Crystal	Symmetry	Case	Method	Remark	Calculated band gap [eV]	experiment
TiNb2MoAs4	Pm	-	r2SCAN	-	0.00	-
TiGe	Pnma	NM calculation	r2SCAN	-	0.00	-
GeRuO3	Pmn2_1	-	r2SCAN	-	0.00	-
TiNb2O4	P-1	-	r2SCAN	-	0.00	-
Fe3RhO6	Ia-3	-	r2SCAN+U	-	1.29	-
ordered In0.5Ga1.5O3	C2/c	-	r2SCAN	-	2.39	In0.5Ga1.5O3 (alloy): band gap = 4.55 eV (film)
Ba2ZrMoO6	P4/mmm	-	HSE06	-	1.39	-
Ca2Lu3Co5C5	P4_2	-	r2SCAN	-	0.00	-
Sc2MoO6	Pc	-	r2SCAN	-	2.93	-
Bi2Sb	C2/m	-	r2SCAN+rVV10	-	0.00	-
Fe3Co3Pt2	R-3m	-	r2SCAN	-	0.00	-
CsPO3	C222_1	-	r2SCAN0	-	8.04	-
SrRu2O4	I4_1/amd	-	r2SCAN	-	0.00	-
LiFeSeS	I212121	-	r2SCAN+rVV10	-	1.16	-
KLiO2	Pmmn	-	HSE06	-	4.22	-
Tb2Ru2O7	Fd-3m	-	HSE06	4f levels left out	1.57	-